When a substitutional Se dopant (SeC) in carbon (Fd-3m) (charge -1, spin 1/2, about Cs symmetry, nucleus: C with 4 C at 1.51 to 1.55 Å, 3.78 Å from the atom with the most spin, mean of 2 alike) is calculated with DD-PBE0 on HSE06 geometries (remark: this charge is never the stable one; probably depends on the cell's size), the carbon-13 contact hyperfine coupling is 26.0 MHz, the dipolar part of the ¹³C hyperfine interaction, (A∥ − A_iso)/2 is 1.00 MHz and the local spin population from Voronoi analysis is 0.012 electrons.
When a B–Be defect pair (BC–BeSi) in 4H-silicon carbide (4H polytype, charge -2, spin 1/2, on the hexagonal site of Si and the quasi-cubic site of C, about Cs symmetry, nucleus: C with 3 Si at 1.84 Å and 1 Be at 1.85 Å, 3.13 Å from the atom with the most spin) is calculated with r2SCAN on HSE06 geometries (remark: in a test radical the isotropic part was over 25% off the all-electron value), the carbon-13 contact hyperfine coupling is 16.4 MHz and the dipolar part of the ¹³C hyperfine interaction, (A∥ − A_iso)/2 is 3.03 MHz.